Calculated properties

formula  case  theory  remark  result
oxidation of the Ga–As bond in the GaAs cluster model GaCl2(H2O)-AsH2 by H2O2 in aqueous solution  3 additional explicit water molecules, 1 M etchant, stepwise oxidation  LC-ωPBE-D3(BJ)/SMD//B3LYP-D4  this method missed its lab check; in ωB97M-V/SMD it lies below a neighboring minimum, so is no barrier from that side; includes the metal's uptake of water; the metal may hold too few waters  Gibbs free energy of TS2 (Ga–As bond cleavage) relative to the separated reactants at 25 °C -275.0 kJ mol⁻¹
Hf0.5Zr0.5O2:(Al,F) in the polar Pca2₁ phase, 12.5% cation-site Al and 6.25% anion-site F  at zero stress, single quasirandom Hf14Zr14Al4O60F4 supercell without domain walls, tensor axes: 1 long axis, 3 along P (P = 0 in fluorite)  DFT-PBEsol  not checked against measurements; a more distorted form of the stress-free polar phase is lower  C11 281 GPa; C22 356 GPa; C33 360 GPa; C23 123 GPa; C13 80 GPa; C12 114 GPa
missing O atom with H added, near the boundary of amorphous Al2O3 on amorphous In3GaZn2O8  0.4 angstroms inside the Al2O3 (amorphous) from interface 1  DFT-HSE06  one site in one model  total spin moment in charge state +1 0.00 Bohr magnetons; shortest interatomic distance from the H atom to a bonded neighbour, Al, charge state +1 1.64 Å; IAO-based partial atomic charge on H at total charge +1 -0.27 e
amorphous In-Ga-Zn oxide (In:Ga:Zn = 5:1:6)  O atom (bonded to 2 In and 1 Ga; to 3 In and 1 Ga without the defect; 3.36 Å from the defect) at an O vacancy (charge +2; the missing O was bonded to 2 In and 2 Zn; nearest metals In at 2.2 Å, Zn at 2.2 Å, Zn at 2.2 Å, In at 2.3 Å and Zn at 3.6 Å)  DFT-r2SCAN  not checked against measurements; a learned potential made the glass; includes a lasting rearrangement of the glass; without the cell's charged background, about 0.2 eV higher per unit of positive charge; with the core hole its sign may differ  initial-state chemical shift of the O 1s binding energy from its mean in the defect-free film 0.07 eV; initial-state O 1s core-level binding energy shift relative to the same atom in the defect-free structure -0.37 eV